First-principles data

- P21/c monoclinic phase of ZrO₂ with N dopants at 3.12% of anion sites and charge-neutralizing O vacancies at 1.56% of sites, lattice-matched to the (001) plane of the polar phase at +2% biaxial strain, in its own lowest-energy orientation, Zr₃₂O₆₁N₂ supercell: r2SCAN+rVV10 mean Z* of Zr 5.27 e, mean Z* of N -3.24 e, mean Z* of O -2.66 e